Simulation summary

HSE06 predicts that near-interface Ti_Si in the Si4O5N2/Si(001) system (site with 1 N and 3 O neighbors in amorphous Si4O5N2, 1.5 Å away from interface 2) (remark: one site in one model; one charge is only metastable; this method missed its lab check) has a charge transition level above the Si VBM for -1 → 0, at the fixed geometry of the initial charge state of 0.87 eV, an E_relax after vertical transition (-1 → 0) of 1.05 eV and a configuration-coordinate difference ΔQ between the 0 and -1 charge states of 3.2 amu^½ Å. HSE06 gives near-interface V_O in a HfO2/SiO2/Si(001) heterostructure (a-HfO2, 2.8 Å from interface 3 = 2nd SiO2/HfO2 interface, 4×Hf coordination) (remark: one site in one model; one charge is only metastable; the defect moves or rebonds away from this site; a nearby site is lower; a lower state of another sort isn't counted; a lower structure may be missing; this method missed its lab check; includes rebonding) a charge transition level above the Si VBM for +2 → +1, at the fixed geometry of the initial charge state of 2.06 eV and a configuration-coordinate difference ΔQ between the +2 and +1 charge states of 16.4 amu^½ Å.